Within r2SCAN, Ba<sub>2</sub>CuF<sub>6</sub> [Cmce, #64] is found to have a nearest-neighbour Cu–F distance of 1.88 angstrom and a nearest-neighbour Ba–F distance of 2.60 angstrom.
Within r²SCAN+U, Fe2OF2 [C2/c] is found to have a nearest-neighbour Fe–O distance of 1.94 angstrom and a nearest-neighbour Fe–F distance of 2.06 angstrom.
AgHg2PaI6 [P-3m1] was studied in r²SCAN+rVV10, where its nearest-neighbour Pa–I distance equals 2.95 angstrom, its nearest-neighbour Ag–I distance equals 3.00 angstrom and its nearest-neighbour Hg–I distance equals 4.09 angstrom.
Within r²SCAN+U, WP3O9 [Cc] is found to have a nearest-neighbour P–O distance of 1.48 angstrom and a nearest-neighbour W–O distance of 2.10 angstrom.
Within r2SCAN, In<sub>2</sub>Mg<sub>2</sub>Rh [I4<sub>1</sub>/amd, #141] is found to have a nearest-neighbour Mg–Rh distance of 2.67 angstrom and a nearest-neighbour Rh–In distance of 2.73 angstrom.
Zr3TiTe4 [Pmn21] was studied in r2SCAN, where its nearest-neighbour Ti–Te distance equals 2.80 angstrom and its nearest-neighbour Zr–Te distance equals 2.87 angstrom.
ordered Sr<sub>1.25</sub>Ca<sub>0.75</sub>MnFeO<sub>6</sub> [Cm, #8] was studied in r²SCAN+U, where its nearest-neighbour Fe–O distance equals 1.87 angstrom, its nearest-neighbour Mn–O distance equals 1.88 angstrom, its nearest-neighbour Ca–O distance equals 2.41 angstrom and its nearest-neighbour Sr–O distance equals 2.48 angstrom.
Within r2SCAN, ordered Ba<sub>0.375</sub>Sr<sub>0.625</sub>TiO<sub>3</sub> [P4/mmm, #123] is found to have a nearest-neighbour Ti–O distance of 1.94 angstrom, a nearest-neighbour Sr–O distance of 2.74 angstrom and a nearest-neighbour Ba–O distance of 2.79 angstrom.
WCo7 [P-6m2] was studied in r2SCAN, where its shortest Co–Co distance equals 2.43 angstrom and its nearest-neighbour W–Co distance equals 2.51 angstrom.
Within r2SCAN, LaMoN<sub>2</sub> [P4/mmm, #123] is found to have a nearest-neighbour Mo–N distance of 2.02 angstrom and a nearest-neighbour La–N distance of 2.68 angstrom.
ordered Y<sub>3</sub>SiSe<sub>0.5</sub>S<sub>1.5</sub> [C2/m, #12] was studied in r2SCAN, where its nearest-neighbour Y–Si distance equals 2.77 angstrom, its nearest-neighbour Y–S distance equals 2.79 angstrom and its nearest-neighbour Y–Se distance equals 2.90 angstrom.
Within r2SCAN, Rh<sub>2</sub>SiTa [I4/mmm, #139] is found to have a nearest-neighbour Rh–Si distance of 2.71 angstrom and a nearest-neighbour Rh–Ta distance of 2.71 angstrom.
C<sub>28</sub>H<sub>26</sub>N<sub>4</sub>S<sub>4</sub> [P-1, #2] was studied in r²SCAN+rVV10, where its nearest-neighbour C–H distance equals 1.09 angstrom, its nearest-neighbour C–N distance equals 1.16 angstrom, its shortest C–C distance equals 1.37 angstrom and its nearest-neighbour C–S distance equals 1.73 angstrom.
Within r2SCAN, Be<sub>3</sub>F<sub>9</sub>MgRb [P-6c2, #188] is found to have a nearest-neighbour Be–F distance of 1.53 angstrom, a nearest-neighbour Mg–F distance of 1.98 angstrom and a nearest-neighbour Rb–F distance of 2.84 angstrom.
Within r²SCAN+rVV10, ORa<sub>2</sub>Sb<sub>2</sub>Zn<sub>2</sub> [P6<sub>3</sub>/mmc, #194] is found to have a nearest-neighbour Zn–O distance of 2.04 angstrom, a nearest-neighbour Ra–O distance of 2.69 angstrom, a nearest-neighbour Zn–Sb distance of 2.79 angstrom and a nearest-neighbour Ra–Sb distance of 3.58 angstrom.
Within r2SCAN, In<sub>3</sub>La<sub>2</sub>Mg [Fmmm, #69] is found to have a nearest-neighbour Mg–In distance of 2.86 angstrom and a nearest-neighbour La–In distance of 3.48 angstrom.
B<sub>2</sub>Ni<sub>5</sub>O<sub>10</sub>V [Pmc2<sub>1</sub>, #26] was studied in r²SCAN+U, where its nearest-neighbour B–O distance equals 1.37 angstrom, its nearest-neighbour Ni–O distance equals 1.91 angstrom and its nearest-neighbour V–O distance equals 1.92 angstrom.
ordered ScPtGe<sub>0.5</sub>Si<sub>1.5</sub> [Cm, #8] was studied in r2SCAN, where its nearest-neighbour Ge–Si distance equals 2.45 angstrom, its nearest-neighbour Pt–Si distance equals 2.46 angstrom and its nearest-neighbour Sc–Si distance equals 2.73 angstrom.
Within r2SCAN, BeCa<sub>2</sub>Ge<sub>2</sub>O<sub>7</sub> [P-42<sub>1</sub>m, #113] is found to have a nearest-neighbour Be–O distance of 1.64 angstrom, a nearest-neighbour Ge–O distance of 1.73 angstrom and a nearest-neighbour Ca–O distance of 2.38 angstrom.
EuK<sub>3</sub>O<sub>8</sub>V<sub>2</sub> [P2<sub>1</sub>/m, #11] was studied in r2SCAN, where its nearest-neighbour V–O distance equals 1.67 angstrom, its nearest-neighbour Eu–O distance equals 2.31 angstrom and its nearest-neighbour K–O distance equals 2.55 angstrom.
AuRu<sub>4</sub>Zr<sub>5</sub> [P4/mmm, #123] was studied in r2SCAN, where its nearest-neighbour Zr–Ru distance equals 2.82 angstrom and its nearest-neighbour Zr–Au distance equals 2.99 angstrom.
Pd<sub>2</sub>Se<sub>3</sub> [Pbcn, #60] was studied in r2SCAN, where its nearest-neighbour Pd–Se distance equals 2.52 angstrom.
Ac<sub>2</sub>AgS<sub>6</sub>U [R3, #146] was studied in r²SCAN+rVV10, where its nearest-neighbour Ag–S distance equals 2.60 angstrom, its nearest-neighbour U–S distance equals 2.60 angstrom and its nearest-neighbour Ac–S distance equals 2.95 angstrom.
ScMgRhZn [F-43m] was studied in r2SCAN, where its nearest-neighbour Mg–Rh distance equals 2.78 angstrom and its nearest-neighbour Sc–Zn distance equals 2.78 angstrom.
Br<sub>6</sub>NaU [C2, #5] was studied in r²SCAN+U, where its nearest-neighbour U–Br distance equals 2.69 angstrom and its nearest-neighbour Na–Br distance equals 2.94 angstrom.
AgBaCuS<sub>2</sub> [Cmme, #67] was studied in r2SCAN, where its nearest-neighbour Cu–S distance equals 2.17 angstrom, its nearest-neighbour Ag–S distance equals 2.67 angstrom and its nearest-neighbour Ba–S distance equals 3.19 angstrom.
Pt<sub>4</sub>Zr<sub>3</sub> [R-3, #148] was studied in r2SCAN, where its nearest-neighbour Zr–Pt distance equals 2.72 angstrom and its shortest Pt–Pt distance equals 2.77 angstrom.
Mo2Co6P3 [Pmmn] was studied in r2SCAN, where its nearest-neighbour Co–P distance equals 2.17 angstrom and its nearest-neighbour Mo–P distance equals 2.43 angstrom.
Cs<sub>2</sub>O<sub>7</sub>Pb<sub>2</sub>Ti<sub>2</sub> [P-3m1, #164] was studied in r2SCAN, where its nearest-neighbour Ti–O distance equals 1.81 angstrom, its nearest-neighbour Pb–O distance equals 2.20 angstrom and its nearest-neighbour Cs–O distance equals 3.24 angstrom.
Within r2SCAN, Li4MnH6 [Im-3m] is found to have a nearest-neighbour Mn–H distance of 1.65 angstrom and a nearest-neighbour Li–H distance of 2.08 angstrom.
Within r²SCAN+rVV10, PSiSn [Cmcm, #63] is found to have a nearest-neighbour Si–P distance of 2.24 angstrom and a nearest-neighbour Sn–P distance of 2.67 angstrom.
CaPd12Sn3 [P4/mmm] was studied in r2SCAN, where its nearest-neighbour Pd–Sn distance equals 2.78 angstrom, its shortest Pd–Pd distance equals 2.80 angstrom and its nearest-neighbour Ca–Pd distance equals 2.85 angstrom.